When NbPdAl (I4mm) is calculated with HSE06, the computed bandgap is 0.00 eV. We ran HSE06 on ordered Mg₀.₅Cd₀.₅Ag (Fm-3m) and found that its computed bandgap is 0.00 eV. When Li3AgBr2 (I4/mmm) is calculated with HSE06, the computed bandgap is 0.42 eV. We ran r2SCAN+D3(BJ) on Sr₂HgO₂Cl₂ (C2/m) and found that its computed bandgap is 3.94 eV. We ran r2SCAN+D3(BJ) on YFBr₂ (Immm) and found that its computed bandgap is 4.04 eV. We ran PBEsol0 on ordered MgSe₀.₅Te₀.₅ (R3m) and found that its computed bandgap is 3.17 eV. We ran HSE06 on SrMg₂PtCd (I4mm) (on the lattice of SrMg2PtIn) and found that its computed bandgap is 0.00 eV. In the lab, unstrained WS2 (3R, R3m) shows an optical gap of 2.07 eV. We ran HSE06+D3(BJ) on 3R-WS2 (R3m) (+4.5% shear strain between [1-100] and [11-20]) and found that its computed bandgap is 1.59 eV. When Nb₃CN₂ (Amm2) is calculated with optB88-vdW, the computed bandgap is 0.00 eV. Experiment gives unstrained In2O3 (bixbyite, Ia-3) a band gap of 2.9 eV. When bixbyite In2O3 (Ia-3) (+3% biaxial strain in the (111) plane) is calculated with r2SCAN, the computed bandgap is 1.44 eV. We ran HSEsol+SOC on CaCdSn₂O₆ (Imm2) (on the lattice of CaMgSn2O6) and found that its computed bandgap is 3.42 eV. When ErCoAg (Imma) is calculated with HSE12, the computed bandgap is 0.00 eV. When LuAt₃ (Cmcm) is calculated with LDA (VWN), the computed bandgap is 1.62 eV. We ran PBEsol on SrCaRh₄Sn₄ (Cmmm) (-1.5% uniaxial strain along [001]) and found that its computed bandgap is 0.00 eV. When Bi2TeS3 (P1) is calculated with TASK, the computed bandgap is 1.26 eV. We ran HSE06 on ordered Sn₀.₂₅Si₀.₇₅ (P3m1) (-0.75% biaxial strain in the (0001) plane) and found that its computed bandgap is 0.47 eV. When Ni₂Co₃Pd (P-6m2) (-1.5% biaxial strain in the (11-20) plane, other dimensions held) is calculated with HISS (remark: doubtful: the cell isn't fully relaxed), the computed bandgap is 0.00 eV. When ordered W₀.₃₇₅Mo₀.₆₂₅ (C2) is calculated with r2SCAN+SOC, the computed bandgap is 0.00 eV. When Sr₂PtZnN (P4/mmm) is calculated with vdW-DF3-opt2, the computed bandgap is 0.00 eV. When HfTaSi (P4/nmm) is calculated with PBEsol, the computed bandgap is 0.00 eV. We ran vdW-DF3-opt2 on Y2In (P63/mmc) (+1.2% uniaxial strain along [1-100]) and found that its computed bandgap is 0.00 eV. When AlB₂P₃ (P3m1) (-1.5% uniaxial strain along [0001]) is calculated with HSE06, the computed bandgap is 0.98 eV. We ran HSE06 on Ti₂MoZr₆N₃ (C2/m) (-3% uniaxial strain along [010]) and found that its computed bandgap is 0.00 eV. We ran LDA on Nb₃Co₂Cu (P-3m1) and found that its computed bandgap is 0.00 eV.